formula	space group	functional	result
AgCuAl2S2Te2	C2	LDA	formation energy -0.6 eV/atom
SbAsP6	R3	PBEsol	calculated band gap 0.6 eV